Simulation summary

formula; symmetry; method; remark; result
Cu2SnTe4; I-42m; r2SCAN+rVV10; -; "plasma frequency 3.55 eV; rms Fermi velocity 4.99 ×10⁵ m/s; resistivity times mean free path 20.9 ×10⁻¹⁶ Ω m²; lowest plasma frequency 3.45 eV; highest plasma frequency 3.74 eV; resistivity times mean free path along best axis 19.6 ×10⁻¹⁶ Ω m²"
Ac2MnScO6; P4/mmm; r2SCAN+U; -; "electrons per atom (filled shells, Mn 3d) 4.9; band centre from the Fermi level (filled shells, Mn 3d) -4.90 eV; electrons per atom (filled shells, Sc 3d) 1.2; band centre from the Fermi level (filled shells, Sc 3d) -5.12 eV; electrons per atom (filled shells, Ac 6d) 1.0; band centre from the Fermi level (filled shells, Ac 6d) -4.98 eV"
CrPd3Au4; Immm; r2SCAN meta-GGA; metallic, and in good metals electrons carry most of the heat; "bulk over shear modulus 3.43; longitudinal sound speed 3.86 km/s; transverse sound speed 1.77 km/s; mean sound speed 1.99 km/s; Debye temperature 235 K; minimum lattice thermal conductivity 0.64 W/(m K)"
Nb3O; #167; r2SCAN meta-GGA; -; theoretical band gap 0.00 eV
LiAu2Zn2; #12; r2SCAN meta-GGA; -; "mean Bader basin volume (Li) 3.2 Å³; mean Bader basin volume (Au) 22.6 Å³; mean Bader basin volume (Zn) 13.6 Å³"
Mg2SnS; #166; r2SCAN meta-GGA; -; volume 21.0 Å³ per atom
InGa12Al6; #166; r2SCAN meta-GGA; -; "reflectance (450 nm) 85 %; reflectance (550 nm) 86 %; reflectance (633 nm) 87 %; reflectance (650 nm) 86 %"
ScVO2Cl2; #25; r2SCAN+U+rVV10; -; "electrons per atom (filled shells, Cl 3p) 5.4; band centre from the valence band top (filled shells, Cl 3p) -2.95 eV"